Simulation summary

MgFeAs [P4/nmm] | a learned potential, which relaxed it where DFT didn't | V (MLIP-relaxed) 16.01 Å3/atom | ML-potential formation energy at its own relaxed geometry -0.404 eV/atom | MLIP hull distance at the MLIP-optimized geometry 79 meV/atom
Co1 Pd2 Se4 [C2/m] | r2SCAN | calculated density 7.61 g/cm^3 | energy above the convex hull of competing phases 95 meV/atom | cohesive energy 3.56 eV/atom | D(EF) 0.43 per eV per atom
CmAsTe [I4/mmm] | r2SCAN+rVV10 | calculated density 9.68 g/cm^3 | energy above the convex hull of competing phases 65 meV/atom | cohesive energy 4.47 eV/atom | D(EF) 0.35 per eV per atom
CeTc2P2 [I4/mmm] | PBE | mean atomic volume 16.9 Å3/atom
As1 H6 Li1 O6 [R3], compare: mixture | LDA | volume in the local-density approximation 6.76 Å3/atom | formation energy in the local density approximation -1.486 eV/atom
Heusler Pd2ZrAl [Fm-3m] | PBE | total magnetic moment per atom 0.00 μ_B/atom
La1 Os4 P4 Y1 [Cmmm] | r2SCAN | calculated density 10.87 g/cm^3 | cohesive energy 6.24 eV/atom | D(EF) 0.38 per eV per atom
P2 Pd3 S8 [P-3m1] | r2SCAN+rVV10 | calculated density 3.57 g/cm^3 | energy above the convex hull of competing phases -43 meV/atom | cohesive energy 3.84 eV/atom
Lu3Ni6Si2 [Im-3m] | r2SCAN | mean atomic volume 14.4 Å3/atom
Ag1 Ca1 Cu1 F6 [R-3] | r2SCAN | total magnetic moment per atom 0.00 μ_B/atom
Ni3 Zr1 [Pm-3m], spin-paired calculation | r2SCAN | formation enthalpy -0.39 eV/atom
Ba1 O6 Pa2 [P-3m1] | an optimally tuned hybrid (PBE-based, with a spin-orbit correction) | computed band gap indirectness (E_dir − Eg) from the optimally tuned hybrid 0.13 eV
Au1 Br4 K2 [P2/m] | r2SCAN+rVV10 | total magnetic moment per atom 0.00 μ_B/atom
As4 Cs2 Ni2 O11 [P3] | r2SCAN+U | computed lowest direct bandgap 2.58 eV
CsMn4AlAs4 [I-4m2] | r2SCAN+rVV10 | total magnetic moment per atom 0.00 μ_B/atom
Ba2 Bi2 S3 Se2 [Amm2] | r2SCAN+rVV10 | formation enthalpy -1.28 eV/atom
cubic GeS [Fm-3m] | PBE | calculated density 4.33 g/cm^3 | cohesive energy 3.61 eV/atom | D(EF) 0.00 per eV per atom [measured: GeS (Pnma): cohesive energy = 715 kJ/mol (heats of formation); GeS (amorphous): density = 3.31 g/cm³ (red-brown form, specific gravity)]
Cs2 Nb1 Te4 Tl1 [I-42m] | r2SCAN+rVV10 | calculated density 5.29 g/cm^3 | energy above the convex hull of competing phases 29 meV/atom | cohesive energy 3.40 eV/atom
ordered Sr0.6Ca0.4Si [Cmcm] | r2SCAN | mean atomic volume 26.1 Å3/atom
Ca2 Na1 O4 Ti1 [Cmmm] | r2SCAN | formation enthalpy -2.92 eV/atom
As1 H3 O4 [P21] | r2SCAN | formation enthalpy -1.09 eV/atom [measured: As1 H3 O4 (phase not stated): formation enthalpy = -900.4 kJ/mol (298 K)]
As2 Co3 Ge1 K1 [Fmmm] | r2SCAN | total magnetic moment per atom 0.00 μ_B/atom
Li1 Nb1 O3 [P-3] | HSE06 | formation enthalpy -2.55 eV/atom [measured: Li1 Nb1 O3 (R3c): formation enthalpy = -2.774 eV/atom]
C3 Ru1 Ta4 [P-6m2] | r2SCAN | calculated density 14.23 g/cm^3 | cohesive energy 8.17 eV/atom | D(EF) 0.397 per eV per atom